Simulation summary

Within r²SCAN, WPdPt$_2$ (P4/mmm) is found to have a states at the Fermi level per eV per atom of its element (W 5d) of 0.87, a states at the Fermi level per eV per atom of its element (Pd 4d) of 0.65 and a states at the Fermi level per eV per atom of its element (Pt 5d) of 0.66.
Within r²SCAN shifted to the HSE06 gap, Li$_2$PbSiSe$_2$S$_2$ (C2) is found to have a refractive index at long wavelengths of 2.59, an electronic permittivity of 6.72, a refractive index at 589 nm of 2.85, a birefringence at long wavelengths of 0.101, a birefringence at 589 nm of 0.185 and an onset of direct absorption at 1 per μm of 2.78 eV.
C$_{10}$H$_8$Hg$_2$N$_6$S$_4$ (C2/c) was studied in r²SCAN+rVV10, where its electrons per atom (filled shells, H 1s) equals 0.7, its band centre from the valence band top (filled shells, H 1s) equals -5.34 eV, its electrons per atom (filled shells, S 3p) equals 4.2 and its band centre from the valence band top (filled shells, S 3p) equals -2.54 eV.
Within r²SCAN, LaNiSb$_2$ (I4/mmm) is found to have a states at the Fermi level of 0.66 per eV per atom.
Mn$_2$FeCo$_2$IrAl$_2$ (P$\bar{4}$m2) was studied in r²SCAN, where its mean Bader basin volume (Mn) equals 10.5 Å³, its mean Bader basin volume (Fe) equals 16.0 Å³, its mean Bader basin volume (Co) equals 14.0 Å³, its mean Bader basin volume (Ir) equals 23.0 Å³ and its mean Bader basin volume (Al) equals 5.7 Å³.
Ba3GaAs3 (Pnma) was studied in r²SCAN+rVV10, where its field gradient Vzz (Ga) equals -4.78 ×10²¹ V/m², its field gradient's asymmetry (Ga) equals 0.45, its quadrupole coupling size (Ga) equals 19.7 MHz and its highest NQR line (Ga) equals 10.2 MHz.
CoRhP (F$\bar{4}$3m) was studied in r²SCAN, where its bulk modulus equals 241 GPa.
Within r²SCAN, Ac$_2$Au$_4$ZnSi$_3$ (P$\bar{4}$m2) is found to have a colour CIELAB (L*) of 75, a colour CIELAB (a*) of 0.00, a colour CIELAB (b*) of -2 and a colour CIELAB (C*) of 2.
Within r²SCAN+rVV10, C$_3$H$_{11}$ClNOP (P$\bar{1}$) is found to have a bulk over shear modulus of 2.69, a longitudinal sound speed of 4.14 km/s, a transverse sound speed of 2.06 km/s, a mean sound speed of 2.31 km/s, a Debye temperature of 324 K and a minimum lattice thermal conductivity of 1.0 W/(m K).
Within r²SCAN, LiPdF3 (Immm) is found to have a volume of 12.3 Å³ per atom.
YInTe$_2$ (P2/m) was studied in r²SCAN+rVV10, where its electrons per atom (filled shells, Y 4d) equals 1.8, its electrons per atom (filled shells, In 5s) equals 1.8, its band centre from the valence band top (filled shells, In 5s) equals -3.78 eV, its electrons per atom (filled shells, In 5p) equals 1.2, its electrons per atom (filled shells, Te 5s) equals 1.7 and its band centre from the valence band top (filled shells, Te 5s) equals -11.01 eV.
Ag$_4$Au$_3$Sn$_2$ (C2/m) was studied in r²SCAN, where its states at the Fermi level per eV per atom of its element (Ag 4d) equals 0.054, its states at the Fermi level per eV per atom of its element (Au 5d) equals 0.087, its states at the Fermi level per eV per atom of its element (Sn 5s) equals 0.099 and its states at the Fermi level per eV per atom of its element (Sn 5p) equals 0.54.